DFT results

At the r2SCAN+SOC level, the Ga2 In1 La4 (10-11) surface [R-3m, No. 166] (4.5 Å slab) shows a vacuum work function of 2.4 eV.